According to DFT-PBEsol, Y₃PtZn₂ (space group No. 164) (remark: without LO-TO splitting) has a highest zone-center phonon frequency of 180 cm-1.

At the PET-OMAD-S (machine-learned potential) level, Pd₅Ag₄Zn (space group No. 123) (remark: without LO-TO splitting) shows a highest zone-center phonon frequency of 226 cm-1.

According to PET-OMat-S (machine-learned potential), MgAgBi (space group No. 216) (remark: without LO-TO splitting) has a highest zone-center phonon frequency of 148 cm-1.

At the DFT-PBEsol level, Ti₂Nb₂C₃N (space group No. 166) (remark: without LO-TO splitting) shows a highest zone-center phonon frequency of 685 cm-1.

According to MACE-MPA-0 (machine-learned potential), V2Mn3Al (space group P4/mmm) (remark: without LO-TO splitting) has a highest zone-center phonon frequency of 307 cm-1.

According to DFT-PBEsol, Sc₅Ag₄Al (space group No. 123) (remark: without LO-TO splitting) has a highest zone-center phonon frequency of 272 cm-1.

According to EAM (force field), Ag5Cu4 (space group Fmm2) (remark: without LO-TO splitting) has a highest zone-center phonon frequency of 208 cm-1.

At the DFT-PBEsol level, Au3Ag7 (space group C2/m) (remark: without LO-TO splitting) shows a highest zone-center phonon frequency of 171 cm-1.